compound & method & remark & result \\
\hline
the asymmetric 67° grain boundary (0 1 -3)/(-3 -2 3) in D023 Al3Zr & r2SCAN & - & area-normalized excess volume 0.35 Å; smallest distance between two Al atoms 2.45 Å; min. Al-Zr interatomic distance, d$_{min}$ 2.73 Å; smallest distance between two Zr atoms 3.10 Å \\
a fault with a vector of about [0.67 -0.33 0.16], which began as the Al-rich antiphase boundary on (1 1 1) with displacement vector 1/2[1 -1 1] in CsCl-type IrAl & r2SCAN & it slid to another displacement vector as it relaxed & excess volume per area (against the perfect crystal with as many atoms) 0.38 Å; smallest distance between two Al atoms 2.58 Å; min. Al-Ir interatomic distance, d$_{min}$ 2.51 Å; smallest distance between two Ir atoms 2.97 Å \\
asymmetric 48.6° grain boundary (2 -5 0)/(-14 -1 8) (Σ87) in fcc Cu & r2SCAN & - & area-normalized excess volume 0.28 Å; smallest distance between two Cu atoms 2.28 Å \\
asymmetric 78.6° tilt grain boundary about [110], (0 0 1)/(-7 7 2) in bcc Mo & r2SCAN & - & area-normalized excess volume 0.21 Å; smallest distance between two Mo atoms 2.43 Å \\
asymmetric 46.4° grain boundary (12 -11 5)/(16 -3 -5) (Σ29) in CsCl-type RuAl & r2SCAN & - & area-normalized excess volume 0.28 Å; smallest distance between two Al atoms 2.57 Å; min. Al-Ru interatomic distance, d$_{min}$ 2.34 Å; smallest distance between two Ru atoms 2.36 Å \\
asymmetric 52.2° grain boundary (5 -11 3)/(-5 -9 7) (Σ31) in CsCl-type RhAl & r2SCAN & may depend on the cell's size & area-normalized excess volume 0.45 Å; smallest distance between two Al atoms 2.61 Å; min. Al-Rh interatomic distance, d$_{min}$ 2.36 Å; smallest distance between two Rh atoms 2.64 Å \\
the asymmetric 48.9° grain boundary (1 -4 0)/(-10 -2 7) (Σ51) in fluorite CoSi2 & r2SCAN & - & area-normalized excess volume 0.22 Å; smallest distance between two Si atoms 2.32 Å; min. Si-Co interatomic distance, d$_{min}$ 2.13 Å; smallest distance between two Co atoms 2.48 Å \\
asymmetric (-7 -4 5)/(1 -2 1) interface between θ-CuAl$_2$ grains misoriented by 90° & r2SCAN & - & area-normalized excess volume 0.05 Å; smallest distance between two Al atoms 2.57 Å; min. Al-Cu interatomic distance, d$_{min}$ 2.33 Å; smallest distance between two Cu atoms 2.36 Å \\
asymmetric 76° grain boundary (-1 -5 2)/(-1 1 0) in C49 ZrSi2 & r2SCAN & - & area-normalized excess volume 0.25 Å; smallest distance between two Si atoms 2.29 Å; min. Si-Zr interatomic distance, d$_{min}$ 2.61 Å; smallest distance between two Zr atoms 3.00 Å \\
the antiphase boundary on (1 0 0) with displacement vector 1/3[0 0 1] in C11b MoSi2 & r2SCAN & - & area-normalized excess volume 0.10 Å; smallest distance between two Si atoms 2.53 Å; min. Si-Mo interatomic distance, d$_{min}$ 2.49 Å; smallest distance between two Mo atoms 3.01 Å \\
the asymmetric 33.6° grain boundary (-2 -13 5)/(-3 -3 2) (Σ33) in CsCl-type OsAl & r2SCAN & - & area-normalized excess volume 0.34 Å; smallest distance between two Al atoms 2.58 Å; min. Al-Os interatomic distance, d$_{min}$ 2.39 Å; smallest distance between two Os atoms 2.45 Å \\